DFT results

1. N2SiZn (11-20) surface (R3m), 4.6 Å thick layer: SevenNet-0 (machine-learned potential) surface energy 1.14 J/m^2
2. B2NP (R3m), C incorporated on the P sublattice, substituted fraction x = 1/7: r²SCAN ΔE_sub -0.78 eV
3. N3Nb2V (100) surface (Pmn2_1), 8.7 Å thick layer: PBE surface energy 2.81 J/m^2
4. K2RbCl3 (I4/mmm), (110) surface, 12.7 Å film: HSE06@PBE calculated minimum direct band gap 6.178 eV
5. In2Al2As3Sb (R3m), neutral Al-on-Sb antisite, 32-atom cell, from the pure elements: PBEsol defect formation energy 0.99 eV
6. AsGa6P5 (100) surface (C2), 17.6 Å thick layer: PBEsol (remark: doubtful: it includes the strain energy of another functional's geometry) surface energy 0.86 J/m^2
7. Bi3SSe2 (P-3m1): PBEsol (remark: without LO-TO splitting) top zone-centre optical mode 194 cm-1
8. Fe (Fm-3m): PBEsol (remark: doubtful) length of lattice vector a 3.405 Å, mass density 9.393 g cm⁻³, average nearest-neighbor distance 2.408 Å, smallest interatomic separation 2.408 Å [measured: a = 3.591 Å (γ, fcc, 295 K); Fe (Im-3m): density = 7870 kg/m³, or 7.87 g/cm³ (at STP)]
9. Cd2ZnS2Se (P3m1): HSE06@PBE calculated minimum direct band gap 1.920 eV
10. SZr (P6_3/mmc): r2SCAN+SOC electronic density of states near the Fermi level (within about 0.2 eV) 0.387 states/eV per atom, average Fermi velocity 3.802 10⁵ m/s
11. GaAlN2 (P3m1), (11-20) surface, 9.5 Å film: PBE electron affinity χ 3.57 eV
12. GeNi4Si (100) surface (Pmn2_1), 5.6 Å thick layer: PBEsol surface energy 2.06 J/m^2
13. IMgPZn (11-20) surface (P3m1), 6.4 Å thick layer: PBE electron affinity χ 3.53 eV
14. Al4Te2SeS, As substituting for S in a sheet, 1 in 4: HSE06 (remark: doubtful) E_vac − E_VBM 5.55 eV
15. La4O8PbSr (Amm2): PBE average bond length from Pb to its 2 closest atoms 2.384 Å
16. AlAs2Ga (R3m), Be incorporated on the Al sublattice (site 2 of 2), substituted fraction x = 1/8: PBE ΔE_sub 1.18 eV
17. PtPb4 (P4/nbm), (100) surface, 6.7 Å film: PBEsol electronic density of states near the Fermi level (within about 0.2 eV) 0.351 states/eV per atom
18. YLuScAlO6 (R3): LAK (remark: doubtful: it includes the strain energy of another functional's geometry) enthalpy of mixing ΔH_mix from the R3 end members YLuSc2O6 and YLuAl2O6 -7.064 meV atom⁻¹
19. SnSi4C5 (P3m1), Ga substituting for Si (site 4 of 4), 1 in 16: SevenNet-0 (machine-learned potential) ΔE_sub 1.38 eV
20. MnCoO2 (P-3m1): PBEsol total magnetic moment per atom 1.06 Bohr magnetons per atom
21. 3R-GaSe, neutral Se antisite on the Ga site (site 2 of 2), biaxially strained by -1% in the (0001) plane, supercell of 28 atoms, gallium-rich: PBE+D3(BJ) defect formation energy 4.00 eV
22. Cd4MgS6Zn (P3m1), Ag incorporated on the Cd sublattice (site 3 of 4), substituted fraction x = 1/16: PBEsol length of lattice vector a 4.031 Å, lattice parameter c 19.92 Å, mean dopant-site bond length (CN = 4) 2.469 Å, relative change in volume per atom -0.517 %
23. CdMnSeTe (11-20) surface (R3m), 8.7 Å thick layer: PBEsol (remark: not the ground state) E_vac − E_VBM 4.71 eV
24. AlN (Fm-3m), (110) surface, 11.5 Å film: LDA electron affinity χ 3.56 eV [measured: AlN (P63mc): electron affinity = 1.9 eV]